First-principles data

compound & space group & case & theory & remark & surface energy [J/m²] \\
\hline
HgGeS & No. 11 & (100) face & r2SCAN+rVV10 & - & 0.3 \\
Hf2Ti3RhSb3 & No. 193 & (10-11) face & DFT (PBEsol) & - & 1.4 \\
calcium pyrotantalate & No. 4 & (001) face & r2SCAN meta-GGA & - & 0.6 \\
KTlTe & No. 62 & (210) face & r2SCAN+rVV10 & - & 0.2 \\
HgIn4P4S & No. 160 & (11-20) face & r2SCAN+rVV10 & - & 0.8 \\
KNaCu6S4 & R-3m & (0001) surface & r2SCAN meta-GGA & may be polar & 0.6 \\
In2TeO6 & P312 & (0001) surface & r2SCAN meta-GGA & may be polar & 2.0 \\
PbSn2S5 & No. 62 & (107) face & r2SCAN+rVV10 & - & 0.4 \\
PbTh2O2 & No. 139 & (103) face & r2SCAN meta-GGA & - & 0.9 \\
NbVN & No. 129 & (001) face & DFT (PBEsol) & - & 1.3 \\
CdGa6As4Se4 & No. 111 & (001) face & r2SCAN+rVV10 & may be polar & 0.9 \\
MgNiMnF6 & No. 33 & (012) face & r2SCAN+U & - & 0.8 \\